We ran r²SCAN with HSE06 band edges on Sb on Mo's site in MoO3 (P63/m) (in equilibrium with the phases into which the crystal would decompose) and found that its formation energy with Fermi level in mid gap is 2.19 eV.